DFT results

When calcium ruthenium hydride (Ca2RuH4) in Cmcm is calculated with r2SCAN, the weight fraction released as H2 in the first step is 2.18 %.

When BaFe2H6 in P6/mmm is calculated with r2SCAN, the weight fraction released as H2 in the first step is 1.19 %.

When rubidium potassium magnesium hydride (Rb2KMg3H9) in P63/mmc is calculated with r2SCAN, the weight fraction released as H2 in the first step is 0.69 %.

We ran r2SCAN on sodium nickel hydride (NaNi4H8) in I-4m2 and found that its weight fraction released as H2 in the first step is 0.38 %.

When LiMgAlH6 in P63 is calculated with r2SCAN, the weight fraction released as H2 in the first step is 3.14 %.

When lithium calcium hydride (LiCaH3) in R-3c is calculated with r2SCAN, the weight fraction released as H2 in the first step is 2.01 %.

We ran r2SCAN on Li4RuH5 in I4/m and found that its weight fraction released as H2 in the first step is 0.75 %.

We ran r2SCAN on magnesium zirconium hydride (MgZr2H6) in P-3m1 and found that its weight fraction released as H2 in the first step is 0.95 %.

We ran r2SCAN on magnesium aluminum hydride (MgAlH5) in C2221 and found that its weight fraction released as H2 in the first step is 5.37 %.

We ran r2SCAN on calcium yttrium ruthenium hydride (CaYRuH6) in F-43m and found that its weight fraction released as H2 in the first step is 0.43 %.

We ran r2SCAN on Na3(BH4)2 in R-3m and found that its weight fraction released as H2 in the first step is 3.41 %.

We ran r2SCAN on LiBH3 in C2/m and found that its weight fraction released as H2 in the first step is 5.66 %.